{"compound": "rubidium aluminate (RbAlO2)", "space_group": "I-42d", "method": "DFT (PBEsol)", "formation enthalpy [eV atom⁻¹]": -2.61}
{"compound": "Au2InAsS4", "space_group": "P1", "method": "PET-OMat-S+D3(BJ) (machine-learned potential)", "formation enthalpy [eV atom⁻¹]": -0.18}
{"compound": "SnGe2Pb2", "space_group": "Cm", "method": "WC", "remark": "doubtful: it includes the strain energy of another functional's geometry", "formation enthalpy [eV atom⁻¹]": 0.19}
{"compound": "WVO2", "space_group": "R-3m", "method": "AM05", "formation enthalpy [eV atom⁻¹]": -1.51}